Simulation summary

revTPSS predicts that Co7Au in Fm-3m (remark: doubtful: it includes the strain energy of another functional's geometry) has a ΔE$_f$ of 0.15 eV atom⁻¹.